Simulation summary

a single Ti adatom on Rh(110)
functional: transition-state theory on PBEsol
remark: the same calculation in r2SCAN+rVV10 missed its lab check on barriers; the adatom is metastable, as it's lower once it enters or rearranges the surface
rate per path of hopping in the second easiest direction (25 °C): 1e-09 s⁻¹
rate per path of hopping in the second easiest direction (100 °C): 1.8e-05 s⁻¹
rate per path of hopping in the second easiest direction (250 °C): 1.2 s⁻¹
rate per path of hopping in the second easiest direction (400 °C): 560 s⁻¹

wurtzite zinc(II) oxide, Cu-In pair ($\mathrm{Cu_{Zn}}$–$\mathrm{In_{Zn}}$), charge +1, spin 1/2, about C1 symmetry, nucleus: O with 1 Cu at 1.93 Å and 3 Zn at 1.98 to 1.99 Å, 1.93 Å from the atom with the most spin
functional: r²SCAN on HSE06 geometries
remark: in a test radical the isotropic part was over 25% off the all-electron value
isotropic ¹⁷O hyperfine coupling a: -41.6 MHz
axial ¹⁷O hyperfine coupling b (A∥ = a + 2b): -18.4 MHz

AlHF* → AlH* + F* on Pt(111)
functional: RPBE//rev-vdW-DF2
remark: this method puts whole depositions too far uphill
reaction energy (each species adsorbed separately): 1.49 eV

the reaction SiH3Cl* → SiH2Cl* + H* on Si-terminated CoSi2(111) precovered with 1.3 iPr-amd per nm², 1.49 nm² cell, iPr-amd: N,N'-diisopropylacetamidinate
functional: harmonic transition-state theory on RPBE//rev-vdW-DF2
remark: DFT didn't follow the whole path
log10 of the backward rate constant in s⁻¹ (300 °C, per site at unit coverages): 1.7